First-principles data

formula & space group & case & theory & volume per atom [Å³/atom] \\
\hline
Mg2ZnO3 & P3m1 & under an applied pressure of 3 GPa & PET-OMat-S (machine-learned potential) & 12.0 \\